With GGA-PBEsol, we obtain for Li substituting for Ni in L11 NiCu (R-3m) (6.25% Li) a lattice constant a of 2.475 Å, a lattice constant c of 12.20 Å, a mean distance from the doped site to its 12 nearest neighbours of 2.493 Å and a change in volume per atom of 0.246 %.
With GGA-PBEsol, we obtain for the (010) surface of orthorhombic MgGeN2 (Pna21) (16.6 Å film) an ionization energy of 5.5 eV.